Computed values

| formula | space group | system | functional | result | experiment |
|---|---|---|---|---|---|
| tetragonal BiMnNa | P4/nmm | - | r2SCAN | density 6.05 g/cm^3; energy relative to competing phases -98 meV atom⁻¹; cohesive energy Ec 2.55 eV/atom | - |
| tetragonal SnCu3S4 | - | - | r2SCAN | density 4.73 g/cm^3; energy relative to competing phases -19 meV atom⁻¹; cohesive energy Ec 3.78 eV/atom; density of states at the Fermi level 0.48 per eV per atom | density = 4.56 g/cm³ (kuramite, calculated from cell, X-ray) |
| rhombohedral Fe3KO5 | R32 | - | r2SCAN | density 4.58 g/cm^3; energy relative to competing phases 16 meV atom⁻¹; cohesive energy Ec 4.95 eV/atom | - |
| ZrTi2N3I3 | Pmm2 | no spin | r2SCAN+rVV10 | density 5.11 g/cm^3; cohesive energy Ec 5.30 eV/atom | - |
| orthorhombic ZrUO4Cl2 | Amm2 | - | r2SCAN+rVV10 | density 5.38 g/cm^3; energy relative to competing phases 188 meV atom⁻¹; cohesive energy Ec 6.14 eV/atom | - |
| trigonal Cs2TeO3 | P-3 | - | r2SCAN | density 4.59 g/cm^3; energy relative to competing phases -122 meV atom⁻¹; cohesive energy Ec 3.64 eV/atom | - |
| tetragonal ordered In0.5Ga0.5N | I-42d | - | r2SCAN | density 6.62 g/cm^3; energy relative to competing phases 33 meV atom⁻¹; cohesive energy Ec 4.05 eV/atom | - |
| Y6PtI10 | P-1 | no spin | r2SCAN+rVV10 | density 5.28 g/cm^3; cohesive energy Ec 4.24 eV/atom | - |
| tetragonal Cd2Zr5Th | P4/mmm | - | r2SCAN+rVV10 | density 8.27 g/cm^3; energy relative to competing phases 67 meV atom⁻¹; cohesive energy Ec 4.91 eV/atom; density of states at the Fermi level 1.01 per eV per atom | - |
| cubic RuLaNaH6 | F-43m | - | PBE | density 4.57 g/cm^3; energy relative to competing phases -139 meV atom⁻¹; cohesive energy Ec 3.35 eV/atom | - |
| PbLa2MnO6 | Fm-3m | - | r2SCAN+U | density 7.56 g/cm^3; density of states at the Fermi level 0.14 per eV per atom | - |
| tetragonal FeRbBr4 | I41/a | - | r2SCAN+rVV10 | density 3.66 g/cm^3; energy relative to competing phases 6 meV atom⁻¹; cohesive energy Ec 3.11 eV/atom | - |
| Li2B11C3 | Pm | - | r2SCAN | density 2.43 g/cm^3; energy relative to competing phases 170 meV atom⁻¹; cohesive energy Ec 5.97 eV/atom; density of states at the Fermi level 0.16 per eV per atom | - |
| Zr6NiSb2 | P-62m | - | r2SCAN | density 7.34 g/cm^3; energy relative to competing phases -46 meV atom⁻¹; cohesive energy Ec 5.53 eV/atom; density of states at the Fermi level 0.73 per eV per atom | - |
| Cd2TcO4 | Pbam | - | r2SCAN | density 7.45 g/cm^3; energy relative to competing phases 4 meV atom⁻¹; cohesive energy Ec 4.26 eV/atom | - |
| hexagonal KClO4 | P6222 | - | PBE | density 1.81 g/cm^3; energy relative to competing phases 39 meV atom⁻¹; cohesive energy Ec 3.09 eV/atom | KClO4 (rhombic, Pnma): density = 2.52 g/cm³ (283 K) |
| monoclinic Sr2Si | P21/c | - | r2SCAN | density 3.05 g/cm^3; cohesive energy Ec 3.16 eV/atom | - |
| RbMoF4 | Cmc21 | - | r2SCAN | density 4.05 g/cm^3; energy relative to competing phases 20 meV atom⁻¹; cohesive energy Ec 4.43 eV/atom | - |
| orthorhombic AlCoY | Cmcm | non-spin-polarized | r2SCAN | density 5.63 g/cm^3; cohesive energy Ec 4.43 eV/atom; density of states at the Fermi level 0.863 per eV per atom | - |
| double perovskite IrCoSr2O6 | C2/m | - | r2SCAN | density 7.20 g/cm^3; energy relative to competing phases 4 meV atom⁻¹; cohesive energy Ec 5.21 eV/atom; density of states at the Fermi level 0.15 per eV per atom | - |
| hexagonal CuSr | P6/mmm | - | r2SCAN | density 3.86 g/cm^3; cohesive energy Ec 2.89 eV/atom; density of states at the Fermi level 0.543 per eV per atom | - |
| Ra2SrTeO6 | I4/m | - | PBEsol | density 7.84 g/cm^3 | - |
| BaZrN2 | P4/nmm | - | r2SCAN | density 5.83 g/cm^3; energy relative to competing phases -136 meV atom⁻¹ | - |
| Ti6SnBi | Pm-3 | no spin | PBE | density 6.94 g/cm^3; cohesive energy Ec 4.88 eV/atom; density of states at the Fermi level 1.91 per eV per atom | - |